Calculated properties

We ran HSE06-D3(BJ)//r²SCAN+rVV10 on the reaction CH3* + H* → CH4(g) (recombinative desorption) at facing atoms of two dimer rows (Si-CH3 and Si-H) on otherwise H-passivated Si(001)-(2 × 1) surface (A$_{cell}$ = 2.36 nm²) (remark: not checked against measurements) and found that its energy of the separated products relative to the initial state is 2.14 eV, its ΔE$_r$ to the adsorbed state, before desorption is 1.97 eV and its desorption energy of the gas-phase product is 0.17 eV.
We ran r²SCAN+rVV10//rev-vdW-DF2 on the reaction Cu(dmap)2* → Cu(CH3N(CH3)CH2C(CH3)O)(dmap)* + H* on Al-terminated θ-CuAl2(001) (dmap: 1-dimethylamino-2-propoxide) (remark: this method puts whole depositions too far uphill; a bond is so stretched that an adsorbate may be little more than its pieces) and found that its reaction energy at infinite separation of the adsorbed species is 0.46 eV.
When Al(CH$_2$CHCH$_2$)(C$_2$H$_5$)$_2$* dissociation to Al(CH$_2$CHCH$_2$)(C$_2$H$_5$)* + C$_2$H$_5$* on Ni$_2$Al$_3$(10$\bar{1}$1)-Al is calculated with RPBE//rev-vdW-DF2 (remark: this method puts whole depositions too far uphill), the reaction energy at infinite separation of the adsorbed species is -0.66 eV.
We ran RPBE//rev-vdW-DF2 on the reaction Rh(acac)(cod)* + O* → Rh(acac)* + cyclo[CH(O)CH2CH2CHCHCH2CH2CH]* on Rh(211) (acac: acetylacetonate, cod: 1,5-cyclooctadiene) (remark: this method puts whole depositions too far uphill) and found that its reaction energy at infinite separation of the adsorbed species is 0.00 eV.
When C–H bond scission of adsorbed CH to C* and H* on Ir(100) is calculated with optB88-vdW//rev-vdW-DF2 (remark: not checked against measurements), the reaction energy at infinite separation of the adsorbed species is 0.13 eV.
When Al(CH$_3$CH(CH$_2$)CH$_3$)F$_2$* → AlF$_2$* + CH$_3$CH(CH$_2$)CH$_3$* on the Al-terminated NiAl(100) surface is calculated with optB88-vdW//rev-vdW-DF2 (remark: this method puts whole depositions too far uphill), the reaction energy at infinite separation of the adsorbed species is 0.11 eV.
We ran optB88-vdW//rev-vdW-DF2 on the reaction N2H4* → 2 NH2* on Mo(321) precovered with 1.8 acac per nm² (1.67 nm² cell, acac: acetylacetonate) (remark: not checked against measurements; the layer has a lower arrangement that the search missed) and found that its reaction energy at infinite separation of the adsorbed species is -3.53 eV.
When the reaction CH3* + H* → CH4(g) (recombinative desorption) at two bonded surface atoms (In-CH3 and Sb-H) on otherwise clean InSb(110) surface (in-plane supercell area 1.80 nm²) is calculated with HSE06-D3(BJ)//r²SCAN+rVV10 (remark: not checked against measurements), the reaction energy including product desorption is -0.63 eV, the energy of reaction to the adsorbed products (desorption not included) is -0.86 eV and the desorption energy of the gaseous product is 0.23 eV.
When the reaction Co(tmeda)(CH3)Cl* + H* → Co(tmeda)Cl* + CH4* on Al/Co-terminated CoAl(110) (tmeda: tetramethylethylenediamine) is calculated with optB88-vdW//rev-vdW-DF2 (remark: this method puts whole depositions too far uphill), the reaction energy at infinite separation of the adsorbed species is -0.58 eV.
We ran rev-vdW-DF2//r²SCAN+rVV10 on the ligand transfer Cl* + Si(CH3)3(NMe2) → NMe2* + SiCl(CH3)3, which hands NMe2 to a top Hf atom (originally bonded to 4 O and 3 Cl) on m-HfO$_2$($\bar{1}$11) chlorinated to 9.2 Cl per nm² (1.31 nm² slab cell) (remark: not checked against measurements; a far lower form of the product probably exists; includes the strain of a crowded layer) and found that its reaction energy from the separated reactants to the adsorbed products, before desorption is 0.86 eV.
When the reaction O-H* + O-Pd(acac)* → (O)2Pd* + Hacac (later ligand exchange; following O-H* + Pd(acac)2 → O-Pd(acac)* + Hacac; the grafted Pd is bonded to one O and one OH of the surface) on a-SiO$_2$ at a surface coverage of 4.1 OH/nm² (A$_{cell}$ = 1.45 nm²) is calculated with r²SCAN+rVV10 (remark: not checked against measurements; one patch of a glass that a learned potential made; the initial surface has a lower form), the best-site reaction energy to the separated products is 2.77 eV.
When the loss of one H atom from adsorbed OOH to the Pt(111) surface, leaving O$_2$* and H* is calculated with optB88-vdW//rev-vdW-DF2 (remark: not checked against measurements), the reaction energy at infinite separation of the adsorbed species is 0.07 eV.
When CH$_2$C(C)C(C)CH$_2$_ad → 2 CH$_2$CC_ad on Al/Ru-terminated RuAl(110) is calculated with optB88-vdW//rev-vdW-DF2 (remark: not checked against measurements), the reaction energy at infinite separation of the adsorbed species is 0.47 eV.
When the elementary step HCHO* → CH$_2$* + O* on Cl-covered Ru(0001) with 5.9 preadsorbed Cl atoms per nm² (slab cell with a surface area of 1.02 nm²) is calculated with optB88-vdW//rev-vdW-DF2 (remark: not checked against measurements), the reaction energy at infinite separation of the adsorbed species is -0.81 eV.
When the etch step (*Ge)2(*GeI)GeI + H(g) → Ge-H-Ge, with the radical bridging the two atoms whose bond has parted (H• breaking the Ge-Ge dimer bond) on Ge(100)-(2×1), with one I on each dimer atom (1.28 nm² cell) is calculated with rev-vdW-DF2//r²SCAN+rVV10 (remark: not checked against measurements; its electronic state is in doubt), the E(product) − E(separated reactants) is -1.43 eV.
We ran optB88-vdW//rev-vdW-DF2 on Al(C$_2$H$_5$)$_2$(CH$_3$O)* → Al(C$_2$H$_5$)(CH$_3$O)* + C$_2$H$_5$* on D0₂₃ ZrAl$_3$(110) (Al-terminated) (remark: this method puts whole depositions too far uphill) and found that its reaction energy at infinite separation of the adsorbed species is -0.17 eV.
We ran rev-vdW-DF2 on the reaction tmeda* → CH3N(CH3)CH2CHN(CH3)CH3* + H* on Co/Si-terminated CoSi2(110) (tmeda: tetramethylethylenediamine) (remark: not checked against measurements) and found that its reaction energy at infinite separation of the adsorbed species is -0.32 eV.
We ran HSE06-D3(BJ)//r²SCAN+rVV10 on the etch step (*N)2(*NH)Si(NH2) + HF(g) → (*N)(*NH)SiF(NH2) + *NH (HF breaking the Si-N back bond (to *N), with a neighbouring group of the surface as the proton's relay) on amorphous Si3N4 with 4.3 NH2 and 4.3 NH per nm² (at the Si that starts bonded to N at 1.71, N at 1.71, N at 1.81 and N at 1.85 Å, whose 1.85 Å bond breaks, 1.16 nm² cell) (remark: not checked against measurements; its edge-sharing tetrahedra may be unusually reactive; one patch of a glass that a learned potential made; one site of one small amorphous model; the surface is metastable, as it has a lower form) and found that its E(product) − E(separated reactants) is -2.12 eV.
When *CH$_3$NH$_2$ → *CH$_2$NH$_2$ + *H on Mo$_5$Si$_3$(110) (Si-terminated) is calculated with rev-vdW-DF2 (remark: not checked against measurements), the reaction energy at infinite separation of the adsorbed species is -0.19 eV.
When the splitting of surface-bound SiI$_3$OCH(CH$_3$)$_2$ into surface-bound SiI$_2$OCH(CH$_3$)$_2$ and one iodine adatom on the silicon/titanium-terminated (131) face of C54 TiSi$_2$ (a-axis shortest, c-axis longest) is calculated with rev-vdW-DF2 (remark: not checked against measurements; an adsorbate has partly split), the reaction energy at infinite separation of the adsorbed species is -1.21 eV.
When the reaction Si-CH3 + CH3OH → Si-OCH3 + CH4 of one molecule with one Si-CH3 bond in low-k organosilicate glass (SiCOH) with a 1:1 CH3:Si ratio (Si$_{22}$C$_{22}$O$_{33}$H$_{66}$ supercell) (for one representative 1.84 Å Si–C bond, attacked Si coordinated by 3 O and 1 C, leaving C by 3 H and 1 Si, at 110°, 111° and 113° to the breaking bond) is calculated with r²SCAN on r²SCAN+rVV10 geometries (remark: the same calculation in r2SCAN+rVV10 missed its lab check on reaction energies; the glass is a bond-switching model), the energy of reaction (referenced to the free gas and pristine glass, with the byproduct desorbed to the gas phase, negative when favorable) is -1.20 eV.
We ran r²SCAN+rVV10//rev-vdW-DF2 on the surface reaction SiH$_2$OCH(CH$_3$)$_2$_ads → SiHOCH(CH$_3$)$_2$_ads + H_ads on Ti$_5$Si$_3$(0001), Si/Ti termination (remark: not checked against measurements; run without spin, with rev-vdW-DF2's change with spin added; the program warned about an electronic state) and found that its reaction energy at infinite separation of the adsorbed species is -0.77 eV.
When CHCHCHCHCCH* → CHCHCH* + CHCCH* on Hf/N-terminated HfN(100) is calculated with RPBE//rev-vdW-DF2 (remark: not checked against measurements), the reaction energy at infinite separation of the adsorbed species is 0.25 eV.
When the elementary step SiCl$_3$OCH(CH$_2$N(CH$_3$)$_2$)(CH$_3$)* → SiCl$_3$* + dmap* on Ni/Si-terminated NiSi(010), axis setting b < a < c (dmap: 1-dimethylamino-2-propoxide) is calculated with r²SCAN+rVV10//rev-vdW-DF2 (remark: not checked against measurements; the surface itself rearranges), the reaction energy at infinite separation of the adsorbed species is -1.10 eV.
We ran rev-vdW-DF2//r²SCAN+rVV10 on the reaction O-H* + O-Ga(OH)2* → (O)2Ga(OH)* + H2O (condensation; following O-H* + GaMe3 → O-GaMe2* + CH4 and then O-GaMe2* + H2O → O-GaMe(OH)* + CH4 and then O-GaMe(OH)* + H2O → O-Ga(OH)2* + CH4; the grafted Ga is bonded to one O and one OH of the surface) on β-Ga$_2$O$_3$(010), hydroxylated, terminal OH 5.8 nm⁻², bridging OH 5.8 nm⁻² (in-plane supercell area 1.37 nm²) (remark: not checked against measurements) and found that its ΔE$_r$ at the best site identified, products at infinite separation is 1.05 eV.